Calculated properties

Within r²SCAN, cubic ZnIr2S4 (zinc iridium sulfide) [Fd-3m, No. 227] is found to have a band edge's slope at 300 K (conduction edge at a fixed lattice) of -0.15 meV/K, a band edge's zero point shift (conduction edge at a fixed lattice) of -27 meV and a band edge's shift at 300 K (conduction edge at a fixed lattice) of -58 meV.
CuAu-ordered CuInS2 [P-4m2, No. 115] was studied in r²SCAN, where its band edge's slope at 300 K (valence edge at a fixed lattice) equals -0.02 meV/K, its band edge's zero point shift (valence edge at a fixed lattice) equals 14 meV and its band edge's shift at 300 K (valence edge at a fixed lattice) equals 6 meV.
α-AgGaO2 was studied in r²SCAN, where its band edge's slope at 300 K (conduction edge at a fixed lattice) equals -0.22 meV/K, its band edge's zero point shift (conduction edge at a fixed lattice) equals -80 meV and its band edge's shift at 300 K (conduction edge at a fixed lattice) equals -122 meV.
orthorhombic Y3GaO6 (yttrium gallium oxide) [Cmc21, No. 36] was studied in r²SCAN, where its band edge's slope at 300 K (valence edge at a fixed lattice) equals 0.40 meV/K, its band edge's zero point shift (valence edge at a fixed lattice) equals 306 meV and its band edge's shift at 300 K (valence edge at a fixed lattice) equals 371 meV.
cubic BAs [F-43m] was studied in r²SCAN, where its band edge's slope at 300 K (valence edge at a fixed lattice) equals 0.07 meV/K, its band edge's zero point shift (valence edge at a fixed lattice) equals 47 meV and its band edge's shift at 300 K (valence edge at a fixed lattice) equals 58 meV.
Within r²SCAN, NiAs-type BaO [P63/mmc] is found to have a band edge's slope at 300 K (conduction edge at a fixed lattice) of -0.01 meV/K, a band edge's zero point shift (conduction edge at a fixed lattice) of -103 meV and a band edge's shift at 300 K (conduction edge at a fixed lattice) of -88 meV.
BN [F-43m] was studied in r²SCAN, where its band edge's slope at 300 K (conduction edge at a fixed lattice) equals -0.07 meV/K, its band edge's zero point shift (conduction edge at a fixed lattice) equals -211 meV and its band edge's shift at 300 K (conduction edge at a fixed lattice) equals -217 meV.
orthorhombic BaSiO3 [P212121, No. 19] was studied in r²SCAN, where its band edge's slope at 300 K (valence edge at a fixed lattice) equals 0.91 meV/K, its band edge's zero point shift (valence edge at a fixed lattice) equals 416 meV and its band edge's shift at 300 K (valence edge at a fixed lattice) equals 602 meV.